First-principles data

Q: What does rev-vdW-DF2 give for the band of the Mo-F stretch of F bonded to Mo (one mode per cell) at the reacting site after the step MoF6 → MoF5* + F* on Rh(111) with no preadsorbed species (simulation cell of 1.0 nm²) (remark: such values missed their lab check in r2SCAN+rVV10; the product may have lower forms)?
A: The harmonic wavenumber is 654 cm-1.